[DFT (PBEsol)] BiF3 in P6_3/mmc, No. 194, pressure: 2.5 GPa: median energy of optical transitions = 7.596 eV
[DFT (PBEsol)] KAgPtF6 in P312, -2% biaxial strain in the (0001) plane: median energy of optical transitions = 7.002 eV, E_strain = 2.705 meV per atom, direction-averaged in-plane stress σ_ip (positive for tension) = -1.143 GPa
[r2SCAN meta-GGA] Sr2ZnPAs in Cmc2_1, No. 36, pressure: 4 GPa: median energy of optical transitions = 3.984 eV
[Hartree-Fock] BaLu2PdO5 in P4/mbm: median energy of optical transitions = 21.06 eV
[r²SCAN+D3(BJ)] Hf2TiS5Se in P3m1: median energy of optical transitions = 3.271 eV
[DFT-LDA] cubic PbTiO3: median energy of optical transitions = 4.978 eV
[r²SCAN+D3(BJ)] In4S2Se3Te in Pm: median energy of optical transitions = 4.423 eV
[r2SCAN meta-GGA] GaAlSbAs in Pmm2, No. 25: median energy of optical transitions = 3.945 eV
[DD-r²SCANH] Xe in Fmmm (remark: doubtful: the result may owe much to the strain of another method's geometry): median energy of optical transitions = 14.34 eV
[DFT (PBEsol)] InSeO3F in P-1, No. 2, at the lattice parameters of ScSeO3F: median energy of optical transitions = 8.317 eV
[DFT (PBEsol)] SrCa2TeN4 in Pmn2_1, No. 31: median energy of optical transitions = 5.898 eV, orientationally averaged effective hole mass (harmonic average) = 1.812 m₀
[rev-vdW-DF2] LiSbS2 in Pnma, No. 62: median energy of optical transitions = 3.930 eV